Formula	Space group	Theory	Atomic volume [Å^3/atom]
ReTiCa$_{2}$O$_{6}$	P$\bar{1}$	DFT-r2SCAN	12.3
Ta$_{3}$TmO$_{6}$	R32	DFT-r2SCAN	12.5